According to ωB97X-D3(BJ), gaseous Ge(NHMe)4⁺ (doublet, cation of: tetrakis(methylamino)germane) has a shortest distance from the central germanium atom to a ligand nitrogen atom of 1.784 Å, a max. central atom-ligand distance d(Ge-N) of 1.994 Å, a minimum N-Ge-N angle of 99 ° and a widest angle at germanium between two Ge–N bonds of 122 °.